Computed values

Formula & Space group & System & Functional & Remark & Surface energy per unit area [J/m^2] \\
\hline
Ta2Si & Pnma & (100) surface, 16.8 Å film & HSE & doubtful: it includes the strain energy of another functional's geometry & 3.53 \\
Au2Mg3Pt & P4/mmm & (110) slab, film thickness 4.5 Å & HSE12s & doubtful: it includes the strain energy of another functional's geometry & 0.99 \\
LuRhSn & P-62m & (10-10) slab, film thickness 19.5 Å & r²SCAN & - & 1.50 \\
Pt3Rh5 & P4/mmm & (110) slab, film thickness 9.6 Å & HSEsol & doubtful: it includes the strain energy of another functional's geometry & 2.72 \\
AsO8VY2 & I-4m2 & (100) slab, film thickness 7.1 Å & vdW-DF-cx & doubtful: it includes the strain energy of another functional's geometry & 0.73 \\
LaLiSn2 & Cmcm & (100) slab, film thickness 11.3 Å & HSE03 & doubtful: it includes the strain energy of another functional's geometry & 0.81 \\
Au4LaMgZn2 & R-3m & (10-10) slab, film thickness 6.4 Å & r²SCAN & - & 1.01 \\
Cd5HgO6 & C2/m & (010) slab, film thickness 5.0 Å & r²SCAN & - & 1.56 \\
AgCu4Pt2 & R3m & (11-20) slab, film thickness 4.0 Å & EAM (force field) & - & 2.08 \\
L21 Ni2SnZr & - & (110) slab, film thickness 6.6 Å & GGA-PBEsol & - & 1.70 \\
AlMn2Mo & Fm-3m & (110) slab, film thickness 4.1 Å & LDA & doubtful: it includes the strain energy of another functional's geometry & 2.34 \\
AuCu3 & I4/mmm & (100) slab, film thickness 5.6 Å & PET-MAD-S 1.6 (machine-learned potential) & - & 1.54 \\